Computed values

## TiN (titanium nitride) (space group Fm-3m), ruthenium atoms randomly occupying titanium lattice sites, mean over directions with stationary atoms, defect-to-lattice-site ratio 2.9:100, or 6% of the titanium positions
PBEsol + Kubo-Greenwood results
electrical resistivity in the T → 0 limit: 35.5 μΩ·cm
residual resistivity per unit defect concentration: 12 μΩ cm per % of sites

## Ta (tantalum) (space group Im-3m), gallium atoms randomly occupying tantalum lattice sites, c = 12.0/100 per lattice site, no phonons, direction-averaged
r2SCAN + Kubo-Greenwood on PBEsol geometries results
electrical resistivity in the T → 0 limit: 65.1 μΩ·cm
residual resistivity per unit defect concentration: 5.4 μΩ cm per % of sites

## TiSi2 (space group Fddd), randomly placed Zr atoms on Ti sites, 24.8 per 100 lattice sites, or 74% of the Ti sites, atoms at rest, averaged over directions
r2SCAN + Kubo-Greenwood on PBEsol geometries results
remark: over 15% unsure, as the sampled cells differ; the extrapolation to zero broadening is over 20% unsure; unreliable and perhaps mostly an artifact, as the method gives even the perfect crystal a sizable resistivity
electrical resistivity in the T → 0 limit: 3.9 μΩ·cm
residual resistivity per unit defect concentration: 0.16 μΩ cm per % of sites

## Ru (ruthenium) (space group P63/mmc), magnesium atoms randomly occupying ruthenium lattice sites, c = 6.2/100 per lattice site, no phonons, direction-averaged
PBEsol + Kubo-Greenwood results
electrical resistivity in the T → 0 limit: 37.3 μΩ·cm
residual resistivity per unit defect concentration: 6.0 μΩ cm per % of sites

## W (tungsten) (space group Im-3m), tantalum atoms randomly occupying tungsten lattice sites, c = 6.0/100 per lattice site, no phonons, direction-averaged
LDA + Kubo-Greenwood on PBEsol geometries results
remark: the extrapolation to zero broadening is over 20% unsure; spin-orbit coupling, which is left out, would probably raise it
electrical resistivity in the T → 0 limit: 1.8 μΩ·cm
residual resistivity per unit defect concentration: 0.30 μΩ cm per % of sites

## NiAl (nickel monoaluminide) (space group Pm-3m), germanium atoms randomly occupying aluminum lattice sites, mean over directions with stationary atoms, defect-to-lattice-site ratio 6.1:100, or 12% of the aluminum positions
PBEsol + Kubo-Greenwood results
electrical resistivity in the T → 0 limit: 3.4 μΩ·cm
residual resistivity per unit defect concentration: 0.55 μΩ cm per % of sites

## Mo (space group Im-3m), randomly placed Zn atoms on Mo sites, 3.0 per 100 lattice sites, atoms at rest, averaged over directions
LDA + Kubo-Greenwood on PBEsol geometries results
electrical resistivity in the T → 0 limit: 19.1 μΩ·cm
residual resistivity per unit defect concentration: 6.4 μΩ cm per % of sites

## ZrN (zirconium nitride) (space group Fm-3m), molybdenum atoms randomly occupying zirconium lattice sites, mean over directions with stationary atoms, defect-to-lattice-site ratio 12.0:100, or 24% of the zirconium positions
r2SCAN + Kubo-Greenwood on PBEsol geometries results
electrical resistivity in the T → 0 limit: 256 μΩ·cm
residual resistivity per unit defect concentration: 21 μΩ cm per % of sites